First-principles data

When an O atom (bonded to 2 Si at 1.61 to 1.62 Å with an angle of 161°; 2.6 Å from the defect's centre; 1.2 Å into the amorphous Si4O5N2 from the interface) at interstitial O (charge 0; 0.9 Å into the Si from the interface) in a stack of Si4O5N2-on-silicon system with (001) substrate orientation is calculated with r2SCAN ΔSCF on HSE06 geometries (remark: atoms' shifts narrowly missed their lab check; one small model of the interface), the O 1s core-level shift (CLS) referenced to the same atom in the defect-free cell is 0.11 eV. We ran harmonic transition-state theory on r2SCAN+rVV10//rev-vdW-DF2 on the surface reaction AlH(CH3)2(ads) + RuCl4(ads) → AlH(CH3)2Cl(ads) + RuCl3(ads) on Al-terminated RuAl(100) (remark: the same calculation in rev-vdW-DF2 missed its lab check on barriers; a bond is so stretched that an adsorbate may be little more than its pieces) and found that its lg(k_rev/s⁻¹) at 300 °C, site-normalised, unit coverages is 6.6. When the band of the symmetric Ge-H stretch of GeH3 bonded to Ge (one mode per cell) at the reacting site before the step GeH3* → GeH* + H2(g) (at the two atoms of one dimer (Ge-GeH3 and Ge-H)) on otherwise H-terminated Si(001)-2×1 (cell area 2.4 nm²) is calculated with PBEsol, the vibrational frequency in the harmonic approximation is 2062 cm⁻¹. When an O atom (neighbours In at 2.05 Å (which has 4 O), In at 2.14 Å (4 O), In at 2.24 Å (6 O), In at 2.51 Å (6 O); 1.92 Å from the defect) at an O vacancy holding one H (charge -1; as H on metal; the missing O was bonded to 3 In; nearest metals In at 1.8 Å, In at 1.9 Å, In at 2.2 Å, In at 3.5 Å and In at 3.5 Å) in non-crystalline In2O3 is calculated with LAK on r2SCAN geometries (remark: such values missed their lab check; a learned potential made the glass; it may ionize in a larger cell; metals trap two of the electrons, and in HSE06 such forms are almost never as stable as charge +1), the C_Q(¹⁷O) is 3.69 MHz and the EFG tensor asymmetry is 0.33. We ran LAK on r2SCAN geometries on a Zn atom (bonded to 4 O; 2.87 Å from the defect) at an O vacancy (charge +2; the missing O was bonded to 4 Zn; nearest metals Zn at 2.1 Å, Zn at 2.4 Å, Zn at 2.5 Å, Zn at 2.9 Å and Ga at 3.0 Å) in gallium zinc oxide (amorphous, 1 Ga per 2 Zn) (remark: such values missed their lab check; a learned potential made the glass; includes a lasting rearrangement of the glass) and found that its ⁶⁷Zn quadrupole coupling C_Q (eQV_zz/h) is 21.4 MHz. When SiHCl adsorbed on Ni/Si-terminated NiSi(111) is calculated with rev-vdW-DF2, the nearest-neighbor distance from adsorbate Si to surface Si is 2.37 Å, the length of the Si–H bond in the adsorbed state is 1.50 Å and the length of the Si–Cl bond in the adsorbed state is 2.08 Å. We ran RPBE on rescaled r2SCAN geometries on an unsupported (110) film with a thickness of 0.72 nm, made of cubic ScAl3 (#221) (ordered array of 4.2 oxygen adatoms per nm² on the upper face of 5 atomic layers ending in aluminum on both sides) and found that its DOS(E_F) normalised by the number of atoms in the conductor is 0.350 states/(eV atom). We ran rev-vdW-DF2 on Se-substitutional Sn in freestanding ML 2H-MoSe2 (remark: such values missed their lab check) and found that its (1+/0) CTL above the VBM is 0.08 eV, its (1+/0) CTL below the CBM is 1.41 eV, its ε(+1/0) vs. vacuum is -5.45 eV, its (0/1−) CTL above the VBM is 0.99 eV, its (0/1−) CTL below the CBM is 0.50 eV and its ε(0/-1) vs. vacuum is -4.54 eV. When Sn(NMe2)4 adsorbed on bare NiAl(110) (coverage 1.08 per nm², intact) is calculated with r2SCAN+rVV10 (remark: partly dissociated, with a bond stretched by over 18%), the Q_Bader(adsorbate), net is -1.26 e and the work function change upon adsorption is -1.42 eV. When a substitutional Au impurity at the C site (Au(C)) in cubic TiC (#225) (rich limits from the elemental reference phases or the onset of spontaneous vacancy formation, neglecting secondary compound phases) is calculated with r2SCAN (remark: not checked against measurements), the Au impurity formation energy in the Ti-rich limit, referenced to bulk Au is 4.04 eV and the Au impurity formation energy in the C-rich limit, referenced to bulk Au is 4.84 eV. We ran r2SCAN-D4//ωB97X-D3(BJ) on gaseous FeI2(CO)2⁻ (quartet, anion of: dicarbonyldiiodoiron) and found that its doublet-state electronic energy with respect to the quartet state is 0.02 eV. We ran HSE06 (relaxed in HSE06) on amorphous indium gallium oxide (1:5 In:Ga) with one O replaced by N (O site with O–Ga bonds of 1.85, 1.90 and 1.91 Å before defect formation, ε_F at the CBM, μ = ½E(N2) and ½E(O2)) (remark: a learned potential made the glass; not checked against measurements, and a related check on crystals missed; one site in one model) and found that its ΔE_f (charge +1) is 5.81 eV, its ΔE_f (charge 0) is 4.42 eV and its ΔE_f (charge -1) is 2.49 eV. We ran optB88-vdW//rev-vdW-DF2 on the reaction CH3N(C)CH3* → CH3N(C)CH2* + H* on Al/Co-terminated CoAl(110) (remark: not checked against measurements) and found that its surface reaction energy ΔE, each adsorbate in its own cell is 0.41 eV. When the reaction of RhF6 with N2H4 to form Rh(NH2NH)F5 and HF in the gas phase is calculated with transition-state theory with Eckart tunneling on PBE0-D3(BJ)//ωB97X-D3(BJ) (remark: the same calculation in ωB97M-V missed its lab check on rates; in ωB97M-V at 300 °C it's limited by collisions, so only an upper bound; overstated, as the saddle lies below the reactants), the log₁₀ of the rate coefficient in cm³ molecule⁻¹ s⁻¹ at 100 °C in the high-pressure limit is -9.4, the log₁₀ of the rate coefficient in cm³ molecule⁻¹ s⁻¹ at 200 °C in the high-pressure limit is -9.3, the log₁₀ of the rate coefficient in cm³ molecule⁻¹ s⁻¹ at 300 °C in the high-pressure limit is -9.3 and the log₁₀ of the rate coefficient in cm³ molecule⁻¹ s⁻¹ at 400 °C in the high-pressure limit is -9.3. When the gas-phase dissociative ionization e⁻ + ZnEt(NEtMe) → Zn(NEtMe)⁺ + C2H5 + 2 e⁻ is calculated with B2GP-PLYP-D3(BJ)//ωB97X-D3(BJ) (remark: not checked against measurements), the thermodynamic threshold energy at 0 K is 10.11 eV. We ran r2SCAN on a Ga atom (bonded to 5 O at 1.83 to 2.25 Å) in non-crystalline In–Ga–Zn oxide with [In]:[Ga]:[Zn] = 1:2:1 (melt-quench model no. 3, without defects) (remark: such values missed their lab check; a learned potential made the glass) and found that its gallium-71 quadrupolar coupling C_Q is -25.6 MHz and its EFG tensor asymmetry is 0.83.